DFT results

Q: What does HISS give for a Zn_Si center in α-quartz silica (P3_221) (net magnetization 0 μB (q = 0), 1 μB (q = -1))?
A: The total mass-weighted distortion ΔQ (0/-1) is 11.67 amu^½ Å and the largest shift in atomic position between the relaxed 0 and -1 charge states is 1.16 Å.

Q: What does hybrid DFT (HSE06) give for a Ni_i center in 4H-silicon carbide (P6_3mc) (total spin moment of 2 μB in the +2 charge state and 1 μB in the +1 charge state, with a metastable structure in the +1 charge state)?
A: The total mass-weighted distortion ΔQ (+2/+1) is 2.11 amu^½ Å and the largest shift in atomic position between the relaxed +2 and +1 charge states is 0.24 Å.

Task: estimate the hybrid DFT (HSE06) result for an Ag_Hf center in monoclinic hafnium oxide (net magnetization 1 μB (q = -2), 0 μB (q = -3)).
Answer: total mass-weighted distortion ΔQ (-2/-3) 4.70 amu^½ Å and largest shift in atomic position between the relaxed -2 and -3 charge states 0.41 Å

Q: What does DFT (r2SCAN) give for a Se_N center in β-silicon nitride (nitrogen site having 3 silicon neighbours, mean distance 1.73 Å, excess of spin-up over spin-down worth 1 μB at charge 0 and 0 μB at charge -1) (remark: one charge is never the lowest (negative U))?
A: The total mass-weighted distortion ΔQ (0/-1) is 2.18 amu^½ Å and the largest shift in atomic position between the relaxed 0 and -1 charge states is 0.36 Å.

Task: estimate the hybrid DFT (HSE06) result for H_i near the SiO2/Si(001) interface in model 2 (5.3 Å from interface 1 in a-SiO2, bonded to 1 O for q = +1 and to 1 Si for q = -1) (remark: one site in one model; its depth differs with its charge; this method missed its lab check; includes rebonding).
Answer: mass-weighted distortion ΔQ (+1/-1) 9.0 amu^½ Å

Task: estimate the hybrid DFT (HSE06) result for the Vac_Si-B_Ge complex in zinc-blende SiGe (F-43m) (atomically ordered alloy, net magnetization 0 μB/cell (q = +1), 1 μB/cell (q = 0)).
Answer: total mass-weighted distortion ΔQ (+1/0) 3.84 amu^½ Å and largest shift in atomic position between the relaxed +1 and 0 charge states 0.26 Å

Q: What does HISS give for a Ga_As center in CuAu-type InGaAs2 (net magnetization 0 μB (q = 0), 1 μB (q = -1))?
A: The total mass-weighted distortion ΔQ (0/-1) is 4.37 amu^½ Å and the largest shift in atomic position between the relaxed 0 and -1 charge states is 0.18 Å.

Q: What does DD-r²SCAN give for a S_O center in sapphire (alumina) (total spin moment of 1 μB in the +3 charge state and 0 μB in the +2 charge state, with a metastable structure in the +3 charge state) (remark: one charge is never the lowest (negative U))?
A: The total mass-weighted distortion ΔQ (+3/+2) is 2.71 amu^½ Å and the largest shift in atomic position between the relaxed +3 and +2 charge states is 0.36 Å.

Task: estimate the HISS result for a Rh_Zr center in monoclinic zirconia (net magnetization 3 μB (q = +2), 2 μB (q = +1)) (remark: the same atoms are lower as another defect).
Answer: total mass-weighted distortion ΔQ (+2/+1) 2.61 amu^½ Å and largest shift in atomic position between the relaxed +2 and +1 charge states 0.14 Å

Task: estimate the hybrid DFT (HSE06) result for V_O near the m-HfO2(001)/a-SiO2 interface (within a-SiO2, 4.6 Å beyond interface 2, first shell of 2 Si) (remark: one site in one model; not converged with the cell's size; this method missed its lab check; includes rebonding).
Answer: mass-weighted distortion ΔQ (+2/0) 17.4 amu^½ Å

Task: estimate the hybrid DFT (HSE06) result for an N vacancy near the interface of Si3N4 on the polar faces of Al0.25Ga0.75N (3.7 Å into the amorphous Si3N4 from interface 2, the N face, (000-1), of Al0.25Ga0.75N against Si3N4, at a site bonded to 3 Si) (remark: one site in one model; includes a wider rearrangement of the stack; the carrier is trapped on other atoms nearby; the defect moves or rebonds away from this site; not converged with the cell's size; this method missed its lab check; includes rebonding).
Answer: mass-weighted distortion ΔQ (+3/0) 22.1 amu^½ Å

Q: What does DFT (r2SCAN) give for the F_i-Vac_Ge complex in Ge (germanium) (net magnetization 2 μB (q = -1), 1 μB (q = -2)) (remark: the spin is unsure)?
A: The total mass-weighted distortion ΔQ (-1/-2) is 4.04 amu^½ Å and the largest shift in atomic position between the relaxed -1 and -2 charge states is 0.49 Å.

Task: estimate the hybrid DFT (HSE06) result for oxygen vacancy near the interface of (0001)-oriented Al0.25Ga0.75N with Al2O3 (interface 2, Al0.25Ga0.75N (000-1) (N face)/amorphous Al2O3, d = 2.9 Å into the Al2O3, site bonded to 3 Al atoms) (remark: one site in one model; a metastable level; includes a wider rearrangement of the stack; a lower structure may be missing; this method missed its lab check; includes rebonding).
Answer: mass-weighted distortion ΔQ (+2/+1) 17.0 amu^½ Å

Task: estimate the hybrid DFT (HSE06) result for a Si_P center in InP (indium phosphide) (net magnetization 1 μB (q = 0), 0 μB (q = -1)).
Answer: total mass-weighted distortion ΔQ (0/-1) 1.97 amu^½ Å and largest shift in atomic position between the relaxed 0 and -1 charge states 0.09 Å

Q: What does hybrid DFT (HSE06) give for Li on Ga's site next to interstitial H in wurtzite GaN (P63mc) (net spin 1 μB at charge 0 and 0 μB at charge -1)?
A: The total mass-weighted distortion ΔQ (0/-1) is 1.80 amu^½ Å and the largest shift in atomic position between the relaxed 0 and -1 charge states is 0.15 Å.

Q: What does hybrid DFT (HSE06) give for oxygen vacancy (V_O) close to the interface between amorphous HfO2 and amorphous InGa3Zn2O8 (site in the amorphous InGa3Zn2O8 film, 1.7 Å off interface 2, bonds to 2 gallium, 1 indium and 1 zinc) (remark: one site in one model; one charge is only metastable; the glass itself may hold the carrier; a nearby site is lower; a lower state of another sort isn't counted; includes a wider rearrangement of the stack; not converged with the cell's size; a lower structure may be missing; this method missed its lab check; includes rebonding)?
A: The mass-weighted distortion ΔQ (+2/0) is 30.2 amu^½ Å.

Task: estimate the HISS result for a Se_O center in monoclinic InGaZnO4 (IGZO) (P2/m) (cation-ordered model, O sublattice site surrounded by 2 Ga + 2 Zn at 2.03 Å on average, spin moment 1 μB at charge +3 and 0 μB at charge +2, higher-energy local minimum at charge +3) (remark: one charge is never the lowest (negative U)).
Answer: total mass-weighted distortion ΔQ (+3/+2) 5.26 amu^½ Å and largest shift in atomic position between the relaxed +3 and +2 charge states 0.30 Å

Task: estimate the DD-r²SCAN result for interstitial Cd in diamond cubic Si (Fd-3m) (net spin 1 μB at charge +1 and 0 μB at charge 0, in a metastable form at charge 0) (remark: one charge is never the lowest (negative U)).
Answer: total mass-weighted distortion ΔQ (+1/0) 0.25 amu^½ Å and largest shift in atomic position between the relaxed +1 and 0 charge states 0.01 Å

Task: estimate the hybrid DFT (HSE06) result for technetium substituting for gallium in beta-gallium(III) oxide (Ga site with 6 O ligands, mean bond length 2.00 Å, net spin moment 3 μB when the charge is +1 and 2 μB when it is 0).
Answer: total mass-weighted distortion ΔQ (+1/0) 1.33 amu^½ Å and largest shift in atomic position between the relaxed +1 and 0 charge states 0.10 Å

Q: What does hybrid DFT (HSE06) give for an O vacancy near the interface of orthorhombic Hf0.5Zr0.5O2(100) on amorphous SiO2 (4.4 Å into the amorphous SiO2 from interface 1, at a site bonded to 2 Si) (remark: one site in one model; a metastable level; this method missed its lab check; includes rebonding)?
A: The mass-weighted distortion ΔQ (+1/0) is 7.3 amu^½ Å.

Q: What does hybrid DFT (HSE06) give for near-interfacial oxygen vacancy in the HfO2/Si(001) system (defect 3.8 Å deep in amorphous HfO2 from its interface (no. 1) with the top surface of (001)-oriented Si, at a site bound to 4 Hf) (remark: one site in one model; one charge is only metastable; not converged with the cell's size; a lower structure may be missing; this method missed its lab check; includes rebonding)?
A: The mass-weighted distortion ΔQ (+2/0) is 9.7 amu^½ Å.